Computed values

Compound  Space group  Method  Energy of mixing from K4ThSe4 and Rb4ThSe4 in the C2/m structure [meV/atom]
Rb3KThSe4  P1  PBEsol  1.746
K5Rb3Th2Se8  P1  HSE06  3.568